## (20-21)[1-210] symmetric tilt grain boundary in AlB2-type TiB2
r²SCAN results
shortest boron-boron distance: 1.67 Å
shortest B–Ti interatomic distance: 2.29 Å
shortest titanium-titanium distance: 2.71 Å